formula  theory  closest atomic contact across the interface [Å]  dipole potential step across the interface [eV]
film of W2C (010) on Ta2O5 (110)  r2SCAN+rVV10  2.00  1.11
film of NiAl (110) on ZnSnSb2 (110)  r2SCAN+rVV10  2.47  0.45